strontium molybdenum selenide SrMo6Se6 (P-6)
functional: r2SCAN+rVV10
magnetization M: 0.0 μB/atom

Gd3O4 (C2/m)
functional: r²SCAN
remark: the magnetic order is undecided
magnetization M: 0.2 μB/atom

brannerite-type ZnV2O6 (C2/m)
functional: r2SCAN+U
magnetization M: 0.0 μB/atom

Fe4Rh3Ir9 (Pm-3m)
functional: r²SCAN
magnetization M: 0.0 μB/atom

cobalt aluminum silicide Co2Al3Si (P4/nmm)
functional: r²SCAN
magnetization M: 0.0 μB/atom

LiTl2CuSiTe4 (Ima2)
functional: r2SCAN+rVV10
magnetization M: 0.0 μB/atom

ScZnCH (R-3m)
functional: r²SCAN
magnetization M: 0.0 μB/atom

SrCoMoN3 (P21/c)
functional: r2SCAN+rVV10
magnetization M: 0.0 μB/atom

molybdenum nitride Mo2N3 (P63/mmc)
functional: r²SCAN
magnetization M: 0.0 μB/atom

MgIrAs2Se6 (P21)
functional: r2SCAN+rVV10
magnetization M: 0.0 μB/atom

CuMgMo2N3 (P-6m2)
functional: r²SCAN
remark: the magnetic order is undecided
magnetization M: 0.1 μB/atom

Au5SbS4 (P4/mmm)
functional: r2SCAN+rVV10
magnetization M: 0.0 μB/atom

palladium ruthenium oxide PdRu2O4 (Pmn21)
functional: r²SCAN
magnetization M: 0.0 μB/atom

NiAl2O4 (Imma)
functional: r2SCAN+U
magnetization M: 0.0 μB/atom

beryllium manganese fluoride BeMnF6 (Imm2)
functional: r²SCAN
magnetization M: 0.0 μB/atom

NbCoPd7 (Imm2)
functional: r²SCAN
remark: the magnetic order is undecided
magnetization M: 0.0 μB/atom

NiSi2O5 (Pbam)
functional: r2SCAN+U
magnetization M: 0.0 μB/atom

ordered Cd0.4Zn0.6O (P3m1)
functional: r²SCAN
magnetization M: 0.0 μB/atom

CuHf2O5 (P212121)
functional: r²SCAN
magnetization M: 0.0 μB/atom

copper manganese gallium oxide CuMnGaO4 (Imma)
functional: r2SCAN+rVV10
magnetization M: 0.4 μB/atom

cation-ordered orthorhombic ZnTiN2
functional: r²SCAN
magnetization M: 0.0 μB/atom

zinc manganese tin oxide Zn2MnSnO6 (P1)
functional: r2SCAN+U+rVV10
magnetization M: 0.0 μB/atom

MnTi2GeO6 (P1)
functional: r2SCAN+U
magnetization M: 0.3 μB/atom

rock-salt BaO (Fm-3m)
functional: r²SCAN
magnetization M: 0.0 μB/atom